DFT results

We ran r²SCAN ΔSCF on r²SCAN+rVV10 geometries on a Hf atom (in C6H17HfN2O; bonded to O and 2 N, and to 3 O of the surface) of the adsorbed product of the step O-Hf(NEtMe)3* + H2O → O-Hf(NEtMe)2(OH)* + HNEtMe (earlier: Hf(NEtMe)4 binds at O-H and loses NEtMe as HNEtMe) on amorphous HfO2 with 6.7 OH per nm² (coverage 0.84 per nm²) (remark: its lab check passed, but had no case like this; one small patch, and a learned potential made the glass; the product may have lower forms; less sure for a transition metal in a compound) and found that its binding energy offset of the hafnium 4f7/2 photoemission peak from the substrate's own peak is -0.60 eV, its initial-state part of BE(Hf 4f7/2) − BE(substrate Hf 4f7/2) is -0.74 eV and its core-hole screening contribution to the Hf 4f7/2 BE shift relative to the substrate signal is 0.14 eV.